With PET-OMat-S (machine-learned potential), we obtain for RuIrNi3Al5 in P-1 (P-1 order with 67% unlike pairs) a formation energy of -0.56 eV per atom.
Calculations on NbVReMoB4 in Amm2 (-0.5% biaxial strain in the (100) plane) with DFT (PBEsol) yield a density of states within about 0.4 eV of the Fermi level of 0.425 states/eV per atom, an energy relative to the unstrained cell of 1.004 meV/atom and a mean in-plane stress, positive in tension of -3.164 GPa.